When the reaction Al(CH<sub>3</sub>)<sub>2</sub>Cl* → Al(CH<sub>3</sub>)Cl* + CH<sub>3</sub>* on Al-terminated θ-CuAl<sub>2</sub>(001) precovered with 2.2 hfac per nm² (1.83 nm² cell, hfac: hexafluoroacetylacetonate) is calculated with r²SCAN+rVV10//rev-vdW-DF2 (remark: the same calculation in rev-vdW-DF2 missed its lab check on clean surfaces' barriers; the layer has a lower arrangement that the search missed; counts from the reactant's rearranged layer; the top may be too high, as its layer is in a higher form than the reactant's; the search may have missed a lower arrangement of the layer; it binds differently on the clean surface; the clean surface's cell may differ in width), the energy of the transition state less that on the clean surface, both relative to the gas is 0.59 eV.
When AlCl3* → AlCl2* + Cl* on NiAl(110) (Al/Ni-terminated) with 3.0 nm⁻² of preadsorbed N,N'-dimethylacetamidinate (1.64 nm² cell, Me-amd: N,N'-dimethylacetamidinate) is calculated with optB88-vdW//rev-vdW-DF2 (remark: the same calculation in rev-vdW-DF2 missed its lab check on clean surfaces' barriers; the clean surface's cell may differ in width), the energy of the transition state less that on the clean surface, both relative to the gas is 0.61 eV.
When the reaction HCOOH* → COOH* + H* on Rh(111) precovered with 1.3 hfac per nm² (1.57 nm² cell, hfac: hexafluoroacetylacetonate) is calculated with rev-vdW-DF2 (remark: this method missed its lab check on clean surfaces' barriers; the clean surface's value is doubtful; the clean surface's cell may differ in width), the energy of the transition state less that on the clean surface, both relative to the gas is -0.14 eV.
When the reaction Ru(cyclo[CH2CHCHCHCHCH])* → Ru* + cyclo[CH2CHCHCHCHCH]* on Ru(0001) precovered with 3.9 CO per nm² (simulation cell of 1.02 nm² in the surface plane) is calculated with optB88-vdW//rev-vdW-DF2 (remark: the same calculation in rev-vdW-DF2 missed its lab check on clean surfaces' barriers; the clean surface's value is doubtful; DFT didn't follow the whole path; it binds differently on the clean surface), the energy of the transition state less that on the clean surface, both relative to the gas is 0.05 eV.
When the surface reaction MoO<sub>2</sub>(ad) → MoO(ad) + O(ad) on the Si termination of tetragonal MoSi<sub>2</sub>(112) in the presence of preadsorbed Si (16.9 atoms per nm²) (simulation cell of 1.24 nm² in the surface plane) is calculated with RPBE//rev-vdW-DF2 (remark: the layer has a lower arrangement that the search missed; the barrier may be far too high, as the path may not begin at the reactant's lowest pose; the saddle has no imaginary mode on a rigid slab; the surface itself rearranges; counts from the reactant's rearranged layer; the clean surface was searched harder than the layer), the energy of the transition state less that on the clean surface, both relative to the gas is -0.75 eV.
When the reaction Si3H8* → SiH3SiHSiH3* + H* on Si-terminated IrSi(011) (axes b < a < c) precovered with 4.4 PF3 per nm² (simulation cell of 1.57 nm² in the surface plane) is calculated with r²SCAN+rVV10//rev-vdW-DF2 (remark: the same calculation in rev-vdW-DF2 missed its lab check on clean surfaces' barriers; it binds differently on the clean surface; the clean surface's value is doubtful), the energy of the transition state less that on the clean surface, both relative to the gas is 1.21 eV.
When the reaction Pt(CH3)3(Cp)* → Pt(CH2)(CH3)2(Cp)* + H* on Si-terminated PtSi(011) (axes b < a < c) precovered with 5.7 I per nm² (simulation cell of 1.58 nm² in the surface plane) is calculated with optB88-vdW//rev-vdW-DF2 (remark: the same calculation in rev-vdW-DF2 missed its lab check on clean surfaces' barriers; it binds differently on the clean surface), the energy of the transition state less that on the clean surface, both relative to the gas is 1.56 eV.
We ran RPBE//rev-vdW-DF2 on the Si<sub>3</sub>H<sub>8</sub>* → SiH<sub>3</sub>SiH<sub>2</sub>SiH<sub>2</sub>* + H* elementary reaction on Si-terminated MnP-type RhSi ((011) facet, axes b < a < c) with an F precoverage of 10.1 per nm² (simulation cell of 1.58 nm² in the surface plane) (remark: the layer has a lower arrangement that the search missed; the surface itself rearranges; counts from the reactant's rearranged layer; may include a further rebuilding of the surface; a lower path, on which other bonds change too, may exist; the barrier may be too low, as DFT didn't follow the whole path; the clean surface was searched harder than the layer; DFT didn't follow the whole path; it binds differently on the clean surface) and found that its energy of the transition state less that on the clean surface, both relative to the gas is 0.74 eV.